Computed values

DFT-PBEsol run on Ag4Cu in I4/mmm finished: calculated band gap = 0.00 eV
LAK run on ordered TiSi0.5Ge0.5 in Amm2 finished: density of states within about 0.2 eV of the Fermi level = 0.361 states/eV per atom, mean Fermi velocity = 2.945 10⁵ m/s